Calculated properties

Calculations on a Si dangling bond (backed by three C) with As in place of the Si near the interface of SiO2 on the polar faces of 4H-SiC (0.8 Å into the 4H-SiC from interface 1, the Si face, (0001), of 4H-SiC against SiO2) with TASK (remark: one site in one model; shallow levels aren't counted) yield a stable charge with the Fermi level at the VBM of 4H-SiC of 1 e and a stable charge with the Fermi level at the CBM of 4H-SiC of 0.00 e.